1. PbSnSTe (space group Cm): PBEsol bulk modulus B 39 GPa
2. Y₄Ag₃Zn(110) surface (space group P4/mmm), 12.6 Å thick film: r2SCAN+D3(BJ) workfunction 3.4 eV
3. La₂Ag₃InAl₄ (space group P4̄m2), V_{Ag}× defect (5-fold site), supercell of 30 atoms: r2SCAN+rVV10+SOC mean density of states in a window of roughly ±0.4 eV centred on E_F 0.462 states/eV per atom
4. Ta₃Ni₂(110) surface (space group I4/mmm), 4.5 Å thick film: LDA computed E_gap 0.0 eV
5. LaTl₂BiSe₄ (space group P2/m): PBEsol directionally averaged hole effective mass (harmonic mean) 0.341 m₀, modulus of rigidity (Hill average) 20.69 GPa, modulus of elasticity (Hill average) 53.18 GPa, highest phonon frequency at q = 0 for the cell used in the calculation 155.3 cm-1, Poisson's ratio (Hill) 0.285, aggregate compressional wave velocity V_P 3.040 km s⁻¹
6. CaMg₂Cu₂ (space group C2/m), Mg_{Cu}× defect, supercell of 45 atoms: LDA mean density of states in a window of roughly ±0.4 eV centred on E_F 0.437 states/eV per atom
7. TaRh₂(001) surface (space group Pnma), 12.3 Å thick film: r2SCAN+SOC workfunction 4.2 eV
8. Zr3GaN (space group Cmcm), O substituting for N, 1 in 6: HSE06 mean density of states in a window of roughly ±0.4 eV centred on E_F 0.406 states/eV per atom
9. Hf₂Mo₃Cr (space group R3̄m), Cr_{Mo}× defect, supercell of 24 atoms: r2SCAN mean density of states in a window of roughly ±0.4 eV centred on E_F 0.600 states/eV per atom
10. Sr₂O₅I(100) surface (space group C2), 9.1 Å thick film: r2SCAN computed E_gap 0.0 eV
11. CaAgGe₂(001) surface (space group Pnma), 11.1 Å thick film: r2SCAN average nearest-neighbor distance 2.700 Å, slab thickness d between the centres of the outermost atoms 8.886 Å, minimum interatomic distance 2.548 Å
12. Ba₂PtZn₂ (space group C2/m), Au_{Pt} defect, 1 out of 6: r2SCAN mean density of states in a window of roughly ±0.4 eV centred on E_F 0.643 states/eV per atom
13. BaCaAuO₂Cl (space group P2/m): SevenNet-0 (machine-learned potential) volume per atom 23 A^3/atom
14. InAl₃B₂As₆ (space group P1), Si_{B} defect (site 1 of 2), 1 out of 4: r2SCAN (remark: doubtful) net spin magnetization integrated over the cell 0.167 μB, maximum local spin moment 0.034 μB
15. LaRu₂GeP(100) surface (space group I4mm), 4.1 Å thick film: HSE06 computed E_gap 0.0 eV
16. IrPdCuGa (space group F4̄3m): HSE06 computed E_gap 0.0 eV